First-principles data

r2SCAN+rVV10 gives the reaction O-H* + Mo(PhEt)2 → O-Mo(PhEt)(PhEt·H)* (Mo(PhEt)2 = bis(ethylbenzene)molybdenum) at a full inhibitor layer of (dimethylamino)trimethylsilane (bound by SiMe3(NMe2) + H* → SiC3H9* + C2H7N; 2.8 per nm²) on amorphous SiO2 with 4.1 OH per nm² (1.45 nm² cell) (remark: not checked against measurements; a spectator ligand has slipped on or left its metal; an unconfirmed saddle; one patch of a glass that a learned potential made; the slab has a lower form) a TS energy relative to separated reactants of 2.84 eV, an energy barrier with respect to the adsorbed state of 3.56 eV and an increase in TS energy caused by the inhibitor, relative to the uninhibited surface, each at its best site of 2.93 eV.